First-principles data

Within hybrid DFT (HSE06), Zn2MoO7Se (space group P2_1) is found to have a formation energy of -1.5 eV atom⁻¹.